With HSE06 + transition-state theory with a kT/h prefactor, we obtain for a C dangling bond (backed by three C, a C on a Si site of the top layer) near the interface of SiO2 on the polar faces of 4H-SiC (model 4) (0.9 Å into the 4H-SiC from interface 1, the Si face, (0001), of 4H-SiC against SiO2, total charge 0, reaction: among the atoms of C• + NH3, a step that breaks Si-N and forms C-N) (remark: one path at one site in one model; a more direct path may be much lower; not checked against measurements) a log10 of the forward rate per second (at 125 °C) of 3.2 and a log10 of the forward rate per second (at 400 °C) of 7.4. With r2SCAN+rVV10 + transition-state theory with a kT/h prefactor, we obtain for intact Hf–O bond near the amorphous HfO<sub>2</sub>/amorphous In<sub>2</sub>O<sub>3</sub> interface (2.0 Å into the amorphous HfO2 from interface 1, total charge 0, reaction: among the atoms of Hf-O + HF, a step that breaks In-O, In-O, In-O, In-O, In-O, Hf-O, Hf-O, Hf-F, Hf-O, Hf-O and Hf-F and forms In-O, In-O, In-O, In-O, Hf-O, Hf-O, Hf-F, Hf-F, Hf-O and Hf-O) (remark: one path at one site in one model; a more direct path may be much lower; may include a change elsewhere in the stack; not checked against measurements) a log10 of the forward rate per second (at 125 °C) of -4.9, a log10 of the forward rate per second (at 400 °C) of 2.6, a log10 of the reverse rate per second (at 125 °C) of 1.9 and a log10 of the reverse rate per second (at 400 °C) of 6.6. With HISS + transition-state theory with a kT/h prefactor, we obtain for Si DB with Si_2O backbonding near the interface of HfO<sub>2</sub>/SiO<sub>2</sub>/Si(001) (0.5 Å into the Si from interface 4, the lower (001) face of Si against SiO2, total charge 0, reaction: Si-F → bare Si + F in a nearby bond) (remark: one path at one site in one model; the bonds that change differ from those named; not checked against measurements) a log10 of the forward rate per second (at 125 °C) of -24.5, a log10 of the forward rate per second (at 400 °C) of -9.0, a log10 of the reverse rate per second (at 125 °C) of 2.8 and a log10 of the reverse rate per second (at 400 °C) of 7.2.